Computed values

ScCr$_{2}$Ge$_{2}$ [I4/mmm, No. 139] / PBEsol (remark: without LO-TO splitting) / top zone-centre optical mode 310 cm-1
Cu$_{5}$Zn$_{4}$In [P4/mmm, No. 123], under uniaxial strain of +0.8% in the [110] direction / r2SCAN-L / electronic DOS in a window of about ±0.2 eV centered on the Fermi energy 0.231 states/eV per atom
Ag$_{5}$Cu$_{2}$ [I4/mmm, No. 139] / MACE-MPA-0 (machine-learned potential) / modulus of rigidity (Hill average) 28.62 GPa / aggregate Young's modulus Y (VRH) 77.66 GPa / elastic stiffness constant C$_{11}$ 128.6 GPa / elastic stiffness constant C$_{12}$ 57.44 GPa / elastic stiffness constant C$_{13}$ 84.17 GPa / elastic stiffness constant C$_{33}$ 105.1 GPa
C$_{6}$H$_{16}$ClN [P31c, No. 159], under 1 GPa / LDA / calculated bandgap energy 5.72 eV